Simulation summary

## SiTe [Imma, #74]
HSE06+D3(BJ) results
remark: doubtful
calculated direct band gap: 0.243 eV